DFT results

Q: What does r²SCAN give for Ti4MnPd (No. 123)?
A: The interband part of Im ε(ω) at a photon energy of 0.5 eV is 78, the interband part of Im ε(ω) at a photon energy of 0.75 eV is 57, the interband part of Im ε(ω) at a photon energy of 1 eV is 43, the interband part of Im ε(ω) at a photon energy of 1.25 eV is 36, the interband part of Im ε(ω) at a photon energy of 1.5 eV is 30 and the interband part of Im ε(ω) at a photon energy of 2 eV is 20.

Task: estimate the r²SCAN result for Cu3P (No. 164).
Answer: interband part of Im ε(ω) at a photon energy of 0.5 eV 24, interband part of Im ε(ω) at a photon energy of 0.75 eV 11, interband part of Im ε(ω) at a photon energy of 1 eV 12, interband part of Im ε(ω) at a photon energy of 1.25 eV 13, interband part of Im ε(ω) at a photon energy of 1.5 eV 28 and interband part of Im ε(ω) at a photon energy of 2 eV 25

Task: estimate the r²SCAN result for YAu6In2 (No. 12).
Answer: interband part of Im ε(ω) at a photon energy of 0.5 eV 95, interband part of Im ε(ω) at a photon energy of 0.75 eV 62, interband part of Im ε(ω) at a photon energy of 1 eV 48, interband part of Im ε(ω) at a photon energy of 1.25 eV 43, interband part of Im ε(ω) at a photon energy of 1.5 eV 36 and interband part of Im ε(ω) at a photon energy of 2 eV 19

Q: What does r²SCAN give for CaB6 (No. 221)?
A: The interband part of Im ε(ω) at a photon energy of 3 eV is 7.0 and the interband part of Im ε(ω) at a photon energy of 5 eV is 8.7.

Task: estimate the r²SCAN result for Sc4RuCu2Zn (No. 166).
Answer: interband part of Im ε(ω) at a photon energy of 0.5 eV 93, interband part of Im ε(ω) at a photon energy of 0.75 eV 35, interband part of Im ε(ω) at a photon energy of 1 eV 16, interband part of Im ε(ω) at a photon energy of 1.25 eV 8.9, interband part of Im ε(ω) at a photon energy of 1.5 eV 8.2 and interband part of Im ε(ω) at a photon energy of 2 eV 12

Task: estimate the r²SCAN result for Ba2Pt5Au5 (No. 47).
Answer: interband part of Im ε(ω) at a photon energy of 0.5 eV 21, interband part of Im ε(ω) at a photon energy of 0.75 eV 15, interband part of Im ε(ω) at a photon energy of 1 eV 17, interband part of Im ε(ω) at a photon energy of 1.25 eV 27, interband part of Im ε(ω) at a photon energy of 1.5 eV 28 and interband part of Im ε(ω) at a photon energy of 2 eV 22

Q: What does r²SCAN give for MgZrTi2C (No. 123)?
A: The interband part of Im ε(ω) at a photon energy of 0.5 eV is 33, the interband part of Im ε(ω) at a photon energy of 0.75 eV is 23, the interband part of Im ε(ω) at a photon energy of 1 eV is 28, the interband part of Im ε(ω) at a photon energy of 1.25 eV is 23, the interband part of Im ε(ω) at a photon energy of 1.5 eV is 22 and the interband part of Im ε(ω) at a photon energy of 2 eV is 20.

Q: What does r²SCAN give for Hf8C3N3S2 (No. 164)?
A: The interband part of Im ε(ω) at a photon energy of 0.5 eV is 62, the interband part of Im ε(ω) at a photon energy of 0.75 eV is 46, the interband part of Im ε(ω) at a photon energy of 1 eV is 39, the interband part of Im ε(ω) at a photon energy of 1.25 eV is 40, the interband part of Im ε(ω) at a photon energy of 1.5 eV is 32 and the interband part of Im ε(ω) at a photon energy of 2 eV is 18.

Q: What does r²SCAN give for BaSr2Au4 (No. 122)?
A: The interband part of Im ε(ω) at a photon energy of 0.5 eV is 50, the interband part of Im ε(ω) at a photon energy of 0.75 eV is 38, the interband part of Im ε(ω) at a photon energy of 1 eV is 21, the interband part of Im ε(ω) at a photon energy of 1.25 eV is 16, the interband part of Im ε(ω) at a photon energy of 1.5 eV is 8.8 and the interband part of Im ε(ω) at a photon energy of 2 eV is 4.2.

Q: What does r²SCAN give for BaRhPdSb2 (P4/nmm)?
A: The interband part of Im ε(ω) at a photon energy of 0.5 eV is 32, the interband part of Im ε(ω) at a photon energy of 0.75 eV is 31, the interband part of Im ε(ω) at a photon energy of 1 eV is 26, the interband part of Im ε(ω) at a photon energy of 1.25 eV is 22, the interband part of Im ε(ω) at a photon energy of 1.5 eV is 15 and the interband part of Im ε(ω) at a photon energy of 2 eV is 9.5.

Q: What does r²SCAN give for HfCuB (No. 63)?
A: The interband part of Im ε(ω) at a photon energy of 0.5 eV is 13, the interband part of Im ε(ω) at a photon energy of 0.75 eV is 12, the interband part of Im ε(ω) at a photon energy of 1 eV is 12, the interband part of Im ε(ω) at a photon energy of 1.25 eV is 12, the interband part of Im ε(ω) at a photon energy of 1.5 eV is 19 and the interband part of Im ε(ω) at a photon energy of 2 eV is 19.

Q: What does r²SCAN give for Sc2Ni3Zn (P63/mmc)?
A: The interband part of Im ε(ω) at a photon energy of 3 eV is 11 and the interband part of Im ε(ω) at a photon energy of 5 eV is 5.9.

Task: estimate the r²SCAN result for SrCa6Mg5 (No. 65).
Answer: interband part of Im ε(ω) at a photon energy of 0.5 eV 92, interband part of Im ε(ω) at a photon energy of 0.75 eV 42, interband part of Im ε(ω) at a photon energy of 1 eV 25, interband part of Im ε(ω) at a photon energy of 1.25 eV 14, interband part of Im ε(ω) at a photon energy of 1.5 eV 8.3 and interband part of Im ε(ω) at a photon energy of 2 eV 6.3

Task: estimate the r²SCAN result for ordered In0.5Ga4.5Sn (No. 123).
Answer: interband part of Im ε(ω) at a photon energy of 0.5 eV 208, interband part of Im ε(ω) at a photon energy of 0.75 eV 144, interband part of Im ε(ω) at a photon energy of 1 eV 90, interband part of Im ε(ω) at a photon energy of 1.25 eV 60, interband part of Im ε(ω) at a photon energy of 1.5 eV 45 and interband part of Im ε(ω) at a photon energy of 2 eV 20

Q: What does r²SCAN give for Eu2ZnP2 (No. 36)?
A: The interband part of Im ε(ω) at a photon energy of 0.5 eV is 11, the interband part of Im ε(ω) at a photon energy of 0.75 eV is 14, the interband part of Im ε(ω) at a photon energy of 1 eV is 9.4, the interband part of Im ε(ω) at a photon energy of 1.25 eV is 5.4, the interband part of Im ε(ω) at a photon energy of 1.5 eV is 5.6 and the interband part of Im ε(ω) at a photon energy of 2 eV is 3.8.

Task: estimate the r²SCAN result for AuSc6S4 (Cmcm).
Answer: interband part of Im ε(ω) at a photon energy of 0.5 eV 62, interband part of Im ε(ω) at a photon energy of 0.75 eV 36, interband part of Im ε(ω) at a photon energy of 1 eV 26, interband part of Im ε(ω) at a photon energy of 1.25 eV 25, interband part of Im ε(ω) at a photon energy of 1.5 eV 17 and interband part of Im ε(ω) at a photon energy of 2 eV 11

Task: estimate the r²SCAN result for YNi2GaSi (No. 129).
Answer: interband part of Im ε(ω) at a photon energy of 3 eV 7.8 and interband part of Im ε(ω) at a photon energy of 5 eV 7.9

Task: estimate the r²SCAN result for Y2Pd5Au5 (C2/m).
Answer: interband part of Im ε(ω) at a photon energy of 3 eV 14 and interband part of Im ε(ω) at a photon energy of 5 eV 7.1

Q: What does r²SCAN give for La3Cu2Zn7 (R-3m)?
A: The interband part of Im ε(ω) at a photon energy of 0.5 eV is 121, the interband part of Im ε(ω) at a photon energy of 0.75 eV is 81, the interband part of Im ε(ω) at a photon energy of 1 eV is 49, the interband part of Im ε(ω) at a photon energy of 1.25 eV is 37, the interband part of Im ε(ω) at a photon energy of 1.5 eV is 27 and the interband part of Im ε(ω) at a photon energy of 2 eV is 21.

Q: What does r²SCAN give for ordered Au3In0.5Al0.5 (No. 12)?
A: The interband part of Im ε(ω) at a photon energy of 3 eV is 8.9 and the interband part of Im ε(ω) at a photon energy of 5 eV is 4.5.

Task: estimate the r²SCAN result for Sr2RhCu3Sb4 (No. 115).
Answer: interband part of Im ε(ω) at a photon energy of 3 eV 9.5 and interband part of Im ε(ω) at a photon energy of 5 eV 8.1

Task: estimate the r²SCAN result for Pd5AuSi (P4/mmm).
Answer: interband part of Im ε(ω) at a photon energy of 3 eV 12 and interband part of Im ε(ω) at a photon energy of 5 eV 5.5

Task: estimate the r2SCAN+rVV10 result for Sr2CaPd3Bi4 (No. 115).
Answer: interband part of Im ε(ω) at a photon energy of 0.5 eV 63, interband part of Im ε(ω) at a photon energy of 0.75 eV 37, interband part of Im ε(ω) at a photon energy of 1 eV 19, interband part of Im ε(ω) at a photon energy of 1.25 eV 13, interband part of Im ε(ω) at a photon energy of 1.5 eV 8.9 and interband part of Im ε(ω) at a photon energy of 2 eV 9.1

Task: estimate the r²SCAN result for Mg7Ga (I4/mmm).
Answer: interband part of Im ε(ω) at a photon energy of 3 eV 3.8 and interband part of Im ε(ω) at a photon energy of 5 eV 0.77

Q: What does r²SCAN give for Nb14WAl (P4/mmm)?
A: The interband part of Im ε(ω) at a photon energy of 3 eV is 18 and the interband part of Im ε(ω) at a photon energy of 5 eV is 17.

Q: What does r2SCAN+rVV10 give for In4GaBi3 (C2/m)?
A: The interband part of Im ε(ω) at a photon energy of 0.5 eV is 166, the interband part of Im ε(ω) at a photon energy of 0.75 eV is 113, the interband part of Im ε(ω) at a photon energy of 1 eV is 79, the interband part of Im ε(ω) at a photon energy of 1.25 eV is 54, the interband part of Im ε(ω) at a photon energy of 1.5 eV is 39 and the interband part of Im ε(ω) at a photon energy of 2 eV is 24.

Task: estimate the r2SCAN+rVV10 result for Sc2SbTe (No. 160).
Answer: interband part of Im ε(ω) at a photon energy of 0.5 eV 0.54, interband part of Im ε(ω) at a photon energy of 0.75 eV 8.9, interband part of Im ε(ω) at a photon energy of 1 eV 20, interband part of Im ε(ω) at a photon energy of 1.25 eV 12, interband part of Im ε(ω) at a photon energy of 1.5 eV 9.2 and interband part of Im ε(ω) at a photon energy of 2 eV 11

Task: estimate the r²SCAN result for MgIrIn4 (No. 51).
Answer: interband part of Im ε(ω) at a photon energy of 0.5 eV 43, interband part of Im ε(ω) at a photon energy of 0.75 eV 21, interband part of Im ε(ω) at a photon energy of 1 eV 31, interband part of Im ε(ω) at a photon energy of 1.25 eV 35, interband part of Im ε(ω) at a photon energy of 1.5 eV 38 and interband part of Im ε(ω) at a photon energy of 2 eV 32

Q: What does r²SCAN give for Zr2CuAl8 (No. 123)?
A: The interband part of Im ε(ω) at a photon energy of 3 eV is 21 and the interband part of Im ε(ω) at a photon energy of 5 eV is 11.

Q: What does r²SCAN give for Sc2RhCuIn4 (No. 38)?
A: The interband part of Im ε(ω) at a photon energy of 3 eV is 16 and the interband part of Im ε(ω) at a photon energy of 5 eV is 8.6.

Task: estimate the r²SCAN result for Ca10Sn6F (No. 121).
Answer: interband part of Im ε(ω) at a photon energy of 0.5 eV 9.0, interband part of Im ε(ω) at a photon energy of 0.75 eV 5.7, interband part of Im ε(ω) at a photon energy of 1 eV 3.9, interband part of Im ε(ω) at a photon energy of 1.25 eV 5.5, interband part of Im ε(ω) at a photon energy of 1.5 eV 8.3 and interband part of Im ε(ω) at a photon energy of 2 eV 22

Task: estimate the r²SCAN result for Cu6AuSn (No. 187).
Answer: interband part of Im ε(ω) at a photon energy of 0.5 eV 114, interband part of Im ε(ω) at a photon energy of 0.75 eV 71, interband part of Im ε(ω) at a photon energy of 1 eV 57, interband part of Im ε(ω) at a photon energy of 1.25 eV 35, interband part of Im ε(ω) at a photon energy of 1.5 eV 17 and interband part of Im ε(ω) at a photon energy of 2 eV 8.5